Computed values

1. 4H-CSi, Ga–C defect pair (Ga(Si)–C(Si)), 4H polytype, charge 0, spin 1/2, on the hexagonal site of Si and the quasi-cubic site of Si, about Cs symmetry, nucleus: C with 4 Si at 1.89 Å, 6.3 Å from the atom with the most spin, mean of 2 alike: r²SCAN on HSE06 geometries (remark: in a test radical the isotropic part was over 25% off the all-electron value) isotropic ¹³C hyperfine coupling a 5.68 MHz, axial ¹³C hyperfine coupling b (A∥ = a + 2b) 3.33 MHz
2. C (space group Fd-3m), As on C's site next to interstitial C, charge +2, spin 1/2, about Cs symmetry, nucleus: C with 4 C at 1.48 to 1.58 Å, 2.2 Å from the atom with the most spin, mean of 2 alike: PBEsol on HSE06 geometries isotropic ¹³C hyperfine coupling a 23.4 MHz, axial ¹³C hyperfine coupling b (A∥ = a + 2b) 2.31 MHz, net spin on the atom (in its Voronoi cell) 0.019 electrons